Calculated properties

* gaseous SeH(NHMe), name: hydrido(methylamido)selenium: ωB97M-V without VV10//ωB97X-D3(BJ) permanent electric dipole moment 1.63 D
* gaseous MgCp2(OMe2): PBE0-D3(BJ) permanent electric dipole moment 4.76 D, highest occupied molecular orbital (HOMO) energy -5.64 eV, computed ΔE$_{HOMO}$-LUMO 5.18 eV, ZPE 652.7 kJ/mol, S°(298 K) 519 J/(mol K), harmonic frequency of the strongest IR band 784 cm⁻¹
* gaseous P(NiPr2)3: PBE0-D3(BJ) permanent electric dipole moment 1.38 D, highest occupied molecular orbital (HOMO) energy -5.02 eV, computed ΔE$_{HOMO}$-LUMO 4.80 eV, ZPE 1547.2 kJ/mol, S°(298 K) 741 J/(mol K), harmonic frequency of the strongest IR band 3050 cm⁻¹
* single gas-phase pair of neutral Rb and Re atoms, lowest electronic state found, positive if the Re end is positive: scalar-relativistic r2SCAN dipole moment at R = 2.4 Å -6.60 D, dipole moment at R = 2.6 Å -6.96 D, dipole moment at R = 2.8 Å -7.34 D, dipole moment at R = 3 Å -7.77 D
* gaseous Ru(allyl)Cl(CO), name: (allyl)(carbonyl)chlororuthenium: ωB97M-V without VV10//ωB97X-D3(BJ) permanent electric dipole moment 4.54 D
* gaseous MoOF3I: ωB97X-D3(BJ) magnitude of the dipole moment 1.10 D
* gaseous GeMe2F, name: fluorodimethylgermanium: ωB97M-V without VV10//ωB97X-D3(BJ) permanent electric dipole moment 2.67 D
* gaseous HfCl3(OAc): PBE0-D3(BJ) permanent electric dipole moment 4.63 D, highest occupied molecular orbital (HOMO) energy -9.05 eV, computed ΔE$_{HOMO}$-LUMO 7.08 eV, ZPE 144.1 kJ/mol, S°(298 K) 456 J/(mol K), harmonic frequency of the strongest IR band 1519 cm⁻¹
* gaseous [MoH5]2: PBE0-D3(BJ) permanent electric dipole moment 0.06 D, highest occupied molecular orbital (HOMO) energy -7.74 eV, computed ΔE$_{HOMO}$-LUMO 4.91 eV, ZPE 194.4 kJ/mol, S°(298 K) 324 J/(mol K), harmonic frequency of the strongest IR band 1821 cm⁻¹
* gaseous RuH(PF3)2, name: hydridobis(trifluorophosphine)ruthenium: ωB97M-V without VV10//ωB97X-D3(BJ) permanent electric dipole moment 3.46 D
* gaseous Al(vinyl)Cl2, name: dichloro(vinyl)aluminium: ωB97M-V without VV10//ωB97X-D3(BJ) permanent electric dipole moment 2.14 D
* gaseous Al(OSiH2OSiH2OH)(CH3)2: ωB97X-D3(BJ) magnitude of the dipole moment 3.28 D